Calculated properties

trigonal BaSr$_2$Hg$_3$ (P-3m1) was studied in r²SCAN (remark: doubtful: it includes the strain energy of another functional's geometry), where its ΔH$_f$ equals -0.57 eV per atom.
trigonal SrSn$_2$Sb$_2$ (P-3m1) was studied in PET-MAD-S 1.6 (machine-learned potential), where its ΔH$_f$ equals -0.34 eV per atom.
hexagonal ordered NbAs$_{0.5}$P$_{0.5}$ (P-6m2) was studied in r²SCAN, where its ΔH$_f$ equals -0.95 eV per atom.
Within WC, α-NaFeO2-type potassium bismuth disulfide (remark: doubtful: it includes the strain energy of another functional's geometry) is found to have a ΔH$_f$ of -0.83 eV per atom.
Within GGA-PBEsol, hexagonal TiAgAl$_2$ (P-6m2) is found to have a ΔH$_f$ of -0.24 eV per atom.
tetragonal HfSiC$_2$ (P-4m2) was studied in PET-MAD-S 1.6 (machine-learned potential), where its ΔH$_f$ equals -0.15 eV per atom.
cubic Ta$_3$Sn (Pm-3n) was studied in PET-OMAD-S (machine-learned potential), where its ΔH$_f$ equals -0.09 eV per atom.
Within GGA-PBEsol, L12 trinickel silicide is found to have a ΔH$_f$ of -0.53 eV per atom. Experimentally, it has a formation enthalpy of -149 kJ/mol (298 K).